r2SCAN ΔSCF on HSE06 geometries predicts that an In atom (bonded to 4 O at 2.03 to 2.22 Å; 2.9 Å from the defect's centre; 5.7 Å into the amorphous InGaZnO4 from the other interface) at an O vacancy with added Cl (charge +1; 6.4 Å into the amorphous InGaZnO4 from the interface) in a stack of amorphous SiO2 on an amorphous InGaZnO4 substrate (structural model 2) (remark: atoms' shifts narrowly missed their lab check; one small model of the interface; includes a wider rearrangement of the stack) has a ΔE_B(In 3d) relative to the same atom in the defect-free system of -0.14 eV.
HSE06 ΔSCF on r2SCAN geometries predicts that an In atom (with a share of the trapped electrons; neighbours O at 2.14, 2.14, 2.14 and 2.61 Å; nearest metal In at 2.86 Å; 1.62 Å from the defect) at an O vacancy with one H 2.6 Å away (charge -1; as H on metal; the missing O was bonded to 2 In and 2 Zn; the metals nearest to the vacant site are In at 1.6 Å, In at 2.0 Å, Zn at 2.2 Å, Zn at 2.3 Å and Ga at 3.4 Å) in amorphous InGaZnO4 of low density (5.24 g/cm³) (remark: not checked against measurements; a learned potential made the glass; metals trap two of the electrons, and in HSE06 such forms are almost never as stable as charge +1; without the cell's charged background, about 0.2 eV higher per unit of positive charge) has an In 3d XPS binding energy shift vs. the mean over In atoms in the defect-free film of -0.87 eV.
HSE06 ΔSCF on r2SCAN geometries predicts that an In atom (neighbours O at 2.12, 2.14, 2.15, 2.18, 2.22 and 2.37 Å; nearest metal Zn at 2.88 Å) in a-In-Zn-O (cation ratio In:Zn = 2:1) (defect-free, melt-quenched sample 4) (remark: not checked against measurements; a learned potential made the glass) has an In 3d XPS binding energy shift vs. the mean over In atoms in the defect-free film of -0.23 eV.
r2SCAN ΔSCF predicts that an In atom (neighbours O at 2.05, 2.09, 2.11, 2.16 and 2.24 Å; nearest metal In at 3.13 Å; 3.68 Å from the defect) at an O vacancy (charge +2; the missing O was bonded to 3 In and 1 Ga; nearest metals Ga at 2.0 Å, In at 2.3 Å, In at 2.4 Å, In at 2.9 Å and In at 3.5 Å) in amorphous In-Ga-Zn oxide (In:Ga:Zn = 10:1:1) (remark: not checked against measurements; a learned potential made the glass; includes a lasting rearrangement of the glass; without the cell's charged background, about 0.2 eV higher per unit of positive charge) has an In 3d XPS binding energy shift vs. the mean over In atoms in the defect-free film of -0.02 eV.
r2SCAN ΔSCF gives an In atom (with a share of the trapped electrons; neighbours O at 2.11, 2.12 and 2.12 Å; nearest metal In at 2.70 Å; 3.25 Å from the defect) at interstitial H (charge -1; as a hydroxyl; nearest metals Ga at 2.4 Å, Ga at 2.5 Å, In at 2.6 Å, Ga at 2.8 Å and In at 3.2 Å) in amorphous phase of In-Ga-Zn-O with 2:3:1 cation stoichiometry (remark: not checked against measurements; a learned potential made the glass; the structure isn't a minimum in HSE06; metals trap two of the electrons, and in HSE06 such forms are almost never as stable as charge +1; without the cell's charged background, about 0.2 eV higher per unit of positive charge) an In 3d XPS binding energy shift vs. the mean over In atoms in the defect-free film of -0.29 eV.
LAK ΔSCF on r2SCAN geometries gives an In atom (neighbours O at 2.13, 2.15, 2.16, 2.18, 2.25 and 2.26 Å; nearest metal In at 3.20 Å; 2.8 Å from the defect) at interstitial H (charge +1; as a hydroxyl; nearest metals In at 2.6 Å, In at 2.7 Å, In at 2.8 Å, In at 2.9 Å and In at 3.0 Å) in a-In-Zn-O (cation ratio In:Zn = 5:1) (remark: not checked against measurements; a learned potential made the glass; without the cell's charged background, about 0.2 eV higher per unit of positive charge) an In 3d XPS binding energy shift vs. the mean over In atoms in the defect-free film of 0.04 eV.
HSE06 ΔSCF on r2SCAN geometries gives an In atom (with a share of the trapped electrons; neighbours O at 2.17, 2.19, 2.19 and 2.36 Å; nearest metal In at 2.88 Å; 2.01 Å from the defect) at an O vacancy holding one H (charge -1; as H on metal; the missing O was bonded to 3 In; nearest metals In at 1.9 Å, In at 2.0 Å, In at 2.4 Å, In at 3.0 Å and Ga at 3.5 Å) in amorphous In-Ga-Zn oxide (In:Ga:Zn = 3:2:1) (remark: not checked against measurements; a learned potential made the glass; metals trap two of the electrons, and in HSE06 such forms are almost never as stable as charge +1; without the cell's charged background, about 0.2 eV higher per unit of positive charge) an In 3d XPS binding energy shift vs. the mean over In atoms in the defect-free film of -0.23 eV.